Calculated properties

DFT-HSE06 predicts that Cl6 Mn2 Pb1 [No. 162] has a highest spin magnetic moment among all atomic sites of 4.556 μB. DFT-HSE06 predicts that Re1 S2 Se2 Sn1 [No. 12] (remark: doubtful: differences from other cells or methods may come from unequal k-meshes, smearings or other settings) has a highest spin magnetic moment among all atomic sites of 2.014 μB. DFT-r2SCAN gives O1 Sc3 Ti1 [No. 221] (remark: not the ground state; doubtful: differences from other cells or methods may come from unequal k-meshes, smearings or other settings) a highest spin magnetic moment among all atomic sites of 1.707 μB. DFT-r2SCAN predicts that Co1 Cu3 Sc4 [No. 123] ((001)-plane biaxial strain: -3.6%, cell clamped out of plane) (remark: doubtful) has a highest spin magnetic moment among all atomic sites of 1.142 μB and a strain energy per atom of 31.21 meV atom⁻¹. DFT-r2SCAN predicts that Fe1 Na2 O4 Tl1 [No. 10] has a highest spin magnetic moment among all atomic sites of 4.098 μB. DFT-r2SCAN gives SrCu3Si4O12 [Im-3] a highest spin magnetic moment among all atomic sites of 0.667 μB, a transverse wave speed c_T in a polycrystalline solid of 5.638 km s⁻¹ and a Debye characteristic temperature from elastic data of 908.8 K. rVV10 predicts that C₈H₂₀AsLiO₄ [No. 15] (under an applied pressure of 9 GPa) (remark: doubtful: the result may have an error that comes from the set-up or the analysis) has a highest spin magnetic moment among all atomic sites of 0.796 μB. DFT-HSE06 gives K3NiO2 [P42/mnm] a highest spin magnetic moment among all atomic sites of 0.940 μB. DFT-HSE06 gives Fe1 I1 S2 [No. 12] (biaxial ε_∥ = +4.5%, (001) plane) a highest spin magnetic moment among all atomic sites of 1.298 μB. DFT-HSE06 gives C10H14FeN4O12 [P-1] a highest spin magnetic moment among all atomic sites of 3.608 μB. DFT (LDA) gives Rb2MnF4 [Fmmm] a highest spin magnetic moment among all atomic sites of 4.081 μB. DFT-PBEsol gives Ag2 Mn1 S4 Si1 [No. 121] (parallel magnetic moments) a highest spin magnetic moment among all atomic sites of 3.974 μB. HLE17 predicts that Mg1 O5 V2 [No. 63] ([001], [100] shear strain component = +3.38%) has a highest spin magnetic moment among all atomic sites of 1.132 μB. r²SCAN+rVV10 predicts that Mg6RuS6O2 [I4/mmm] has a highest spin magnetic moment among all atomic sites of 1.520 μB. revTPSS gives O2 V1 [No. 62] a highest spin magnetic moment among all atomic sites of 1.052 μB. PBEsol+U gives Cr1 O8 Rb1 Se2 [No. 147] (up-up-down spin configuration) a highest spin magnetic moment among all atomic sites of 2.441 μB and a magnetic energy difference ΔE vs. the FM-start calculation of -0.329 meV per Cr atom.